When a neutral O vacancy defect (Vac_O) (next to 2 Ni and 2 Ti) in nickel titanium oxide NiTi₂O₅ (Cmcm) (48-site supercell, all Δμ = 0 relative to the elemental phases) is calculated with HSE06 (remark: doubtful: it includes the strain energy of another functional's geometry), the E_f is 5.4 eV. We ran GGA-PBEsol on a neutral Pt vacancy (site 2 of 5) in Pt5Pd7 (Cm) (36-atom cell, Pd-rich) and found that its E_f is 1.2 eV. We ran HSE06 on a neutral Pd vacancy (site 4 of 4) in HfZrTiPd4As4 (P1) (33-atom cell, from the pure elements) (remark: doubtful: it includes the strain energy of another functional's geometry) and found that its E_f is 1.4 eV. We ran r²SCAN on a neutral Y vacancy in YNi5B2 (Immm) (32-atom cell, from the pure elements) and found that its E_f is 4.6 eV. When a neutral Te vacancy (site 1 of 6) in Cd5Zn3Se2Te6 (R3m) (48-atom cell, from the pure elements) is calculated with r²SCAN, the E_f is 2.5 eV. When a neutral C interstitial in LaFeRuGe2 (I-4m2) (25-atom cell, from the pure elements) is calculated with PET-OMat-S (machine-learned potential), the E_f is 1.5 eV. We ran HSE06 on a neutral H interstitial in Cd5ZnS5Te (Cm) (36-atom cell, from the pure elements) (remark: doubtful: it includes the strain energy of another functional's geometry) and found that its E_f is 2.1 eV. When a neutral H interstitial in V3AlC2 (P63/mmc) (48-atom cell, from the pure elements) is calculated with GGA-PBEsol, the E_f is 0.3 eV.